Calculated properties

When orthorhombic V2FeIr3 (Cmmm) is calculated with DFT (PBEsol), the density of electronic states g(E) within roughly 0.2 eV on either side of the Fermi level is 0.779 states/eV per atom, the spin polarization around the Fermi energy is -22.76 %, the shear modulus (VRH average) is 162.1 GPa, the Hill Young's modulus EH is 408.6 GPa, the highest spin magnetic moment among all atomic sites is 1.181 Bohr magnetons and the Poisson's ratio (Voigt–Reuss–Hill average) is 0.260.

We ran r2SCAN meta-GGA on tetragonal HfNb3N2 (P4mm) (cell parameters taken from HfW3N2) and found that its density of electronic states g(E) within roughly 0.2 eV on either side of the Fermi level is 0.596 states/eV per atom, its shear modulus (VRH average) is 123.5 GPa, its Hill Young's modulus EH is 327.4 GPa, its C11 is 487.8 GPa, its C12 is 224.1 GPa and its C13 is 228.2 GPa.

When orthorhombic Cu3InSe6 (Cmmm) is calculated with DFT-LDA, the density of electronic states g(E) within roughly 0.2 eV on either side of the Fermi level is 0.692 states/eV per atom.

When tetragonal Hf2Ti2IrCu (P4/mmm) (under biaxial strain of -2.4% in the (001) plane) is calculated with TM, the density of electronic states g(E) within roughly 0.2 eV on either side of the Fermi level is 0.494 states/eV per atom.

We ran r²SCAN+SOC on Hf2Sn (I4/mmm) (-1.5% biaxial strain in the (001) plane) (remark: doubtful: the average over energy may be far from the value at the Fermi level itself, and can even change the other way) and found that its density of electronic states g(E) within roughly 0.2 eV on either side of the Fermi level is 0.517 states/eV per atom.

When trigonal Ti3SbO2 (P-3m1) (pressurized to 9 GPa) is calculated with DFT (PBEsol), the density of electronic states g(E) within roughly 0.2 eV on either side of the Fermi level is 0.787 states/eV per atom.

We ran r2SCAN meta-GGA on TiHf2TaSi4 (Pmmm) (+0.75% uniaxial strain along [100]) and found that its density of electronic states g(E) within roughly 0.2 eV on either side of the Fermi level is 0.487 states/eV per atom, its total energy per atom referenced to zero strain is 0.446 meV/atom and its uniaxial stress (+ tensile, − compressive) is 1.234 GPa.

We ran r2SCAN meta-GGA on orthorhombic Fe5Pt4Ni (Pmmm) (under biaxial strain of +2.4% in the (001) plane) and found that its density of electronic states g(E) within roughly 0.2 eV on either side of the Fermi level is 0.630 states/eV per atom, its spin polarization around the Fermi energy is -56.62 %, its highest spin magnetic moment among all atomic sites is 3.317 Bohr magnetons, its total energy per atom referenced to zero strain is 17.70 meV/atom and its mean in-plane normal stress in the tension-positive convention is 8.443 GPa.

We ran DFT (PBEsol) on tetragonal ScCu2Co (P4/mmm) and found that its density of electronic states g(E) within roughly 0.2 eV on either side of the Fermi level is 0.220 states/eV per atom and its average band velocity magnitude at EF is 3.612 10⁵ m/s.

We ran HSE06 hybrid DFT on tetragonal ScRhIn5 (P4/mmm) and found that its density of electronic states g(E) within roughly 0.2 eV on either side of the Fermi level is 0.250 states/eV per atom.

When monoclinic FeSi2 (C2/m) is calculated with r²SCAN+rVV10, the density of electronic states g(E) within roughly 0.2 eV on either side of the Fermi level is 0.300 states/eV per atom and the energy relative to the Cmce phase is 131.0 meV/atom.

We ran HSE06 hybrid DFT on rhombohedral ordered Sn0.5Si0.125Ge0.375 (R3m) ([0001] axis strained uniaxially by +1.5%) and found that its density of electronic states g(E) within roughly 0.2 eV on either side of the Fermi level is 0.063 states/eV per atom.

When monoclinic Pt7In3 (C2/m) ([010] axis strained uniaxially by +0.8%) is calculated with AM05, the density of electronic states g(E) within roughly 0.2 eV on either side of the Fermi level is 0.557 states/eV per atom.

When orthorhombic Y2Ni3 (Cmce) (cell parameters taken from Sc2Ni3) is calculated with r2SCAN meta-GGA, the density of electronic states g(E) within roughly 0.2 eV on either side of the Fermi level is 0.525 states/eV per atom, the shear modulus (VRH average) is 43.45 GPa, the Hill Young's modulus EH is 120.8 GPa, the Poisson's ratio (Voigt–Reuss–Hill average) is 0.391, the polycrystalline longitudinal sound velocity is 5.546 km/s and the polycrystalline transverse sound velocity is 2.350 km/s.

We ran BEEF-vdW on Hf6AlGa (P-6m2) and found that its density of electronic states g(E) within roughly 0.2 eV on either side of the Fermi level is 0.778 states/eV per atom.

We ran r²SCAN+SOC on monoclinic SnSTe (P2/m) and found that its density of electronic states g(E) within roughly 0.2 eV on either side of the Fermi level is 0.138 states/eV per atom.

When orthorhombic Ba2CuO3 (Immm) (under biaxial strain of +2.4% in the (001) plane) is calculated with SCAN, the density of electronic states g(E) within roughly 0.2 eV on either side of the Fermi level is 0.115 states/eV per atom, the total energy per atom referenced to zero strain is 8.238 meV/atom and the mean in-plane normal stress in the tension-positive convention is 3.417 GPa.

When trigonal SnPt2S2Se4 (P3m1) ([1-100] axis strained uniaxially by -1.2%) is calculated with rev-vdW-DF2, the density of electronic states g(E) within roughly 0.2 eV on either side of the Fermi level is 0.142 states/eV per atom, the total energy per atom referenced to zero strain is 1.016 meV/atom and the uniaxial stress (+ tensile, − compressive) is -1.263 GPa.

When Au (Fm-3m) (-1.2% uniaxial strain along [110]) is calculated with MS1, the density of electronic states g(E) within roughly 0.2 eV on either side of the Fermi level is 0.281 states/eV per atom and the average band velocity magnitude at EF is 13.51 10⁵ m/s.

When Sn (P6/mmm) is calculated with HSE06 hybrid DFT, the density of electronic states g(E) within roughly 0.2 eV on either side of the Fermi level is 0.436 states/eV per atom and the average band velocity magnitude at EF is 15.73 10⁵ m/s.

We ran HSE06 hybrid DFT on monoclinic Ag7Pb3 (C2/m) (pressurized to 7.5 GPa) and found that its density of electronic states g(E) within roughly 0.2 eV on either side of the Fermi level is 0.260 states/eV per atom.

We ran BEEF-vdW on monoclinic Co2Cu2Ni3 (Cm) and found that its density of electronic states g(E) within roughly 0.2 eV on either side of the Fermi level is 1.138 states/eV per atom, its spin polarization around the Fermi energy is -71.84 % and its highest spin magnetic moment among all atomic sites is 1.698 Bohr magnetons.

We ran r2SCAN meta-GGA on tetragonal MnPdN2 (I-42d) (uniaxially strained by -3.6% along [100], zero transverse strain) and found that its density of electronic states g(E) within roughly 0.2 eV on either side of the Fermi level is 0.687 states/eV per atom, its total energy per atom referenced to zero strain is 11.90 meV/atom and its uniaxial stress (+ tensile, − compressive) is -10.04 GPa.

We ran HSE06 hybrid DFT on rhombohedral AgInSeTe (R3m) and found that its density of electronic states g(E) within roughly 0.2 eV on either side of the Fermi level is 0.167 states/eV per atom.

We ran HSE03 on hexagonal Hf3Pd2Al3 (P-62m) (cell parameters taken from Hf3Pd2In3) and found that its density of electronic states g(E) within roughly 0.2 eV on either side of the Fermi level is 0.487 states/eV per atom.

When monoclinic ZrTaSnS6 (Cm) is calculated with HSE06 hybrid DFT, the density of electronic states g(E) within roughly 0.2 eV on either side of the Fermi level is 0.202 states/eV per atom.

When orthorhombic Co4Al3Ge (Pmmm) ([001] axis strained uniaxially by -1%) is calculated with DFT-LDA, the density of electronic states g(E) within roughly 0.2 eV on either side of the Fermi level is 0.822 states/eV per atom and the highest spin magnetic moment among all atomic sites is 0.000 Bohr magnetons.

When tetragonal Co3Pt (I4/mmm) is calculated with optB86b-vdW, the density of electronic states g(E) within roughly 0.2 eV on either side of the Fermi level is 1.163 states/eV per atom, the spin polarization around the Fermi energy is -66.02 % and the highest spin magnetic moment among all atomic sites is 1.714 Bohr magnetons.

We ran DFT (PBEsol) on HfPtNi4 (F-43m) and found that its density of electronic states g(E) within roughly 0.2 eV on either side of the Fermi level is 1.006 states/eV per atom.

We ran MVS on monoclinic RhLiZnGa (Pm) ([001] axis strained uniaxially by +0.75%) and found that its density of electronic states g(E) within roughly 0.2 eV on either side of the Fermi level is 0.268 states/eV per atom.

We ran optPBE-vdW on orthorhombic Ca2IrPdZn (Imm2) and found that its density of electronic states g(E) within roughly 0.2 eV on either side of the Fermi level is 0.361 states/eV per atom.

When cubic Ir2Si (Fm-3m) is calculated with LDA (VWN), the density of electronic states g(E) within roughly 0.2 eV on either side of the Fermi level is 0.843 states/eV per atom and the average band velocity magnitude at EF is 6.434 10⁵ m/s.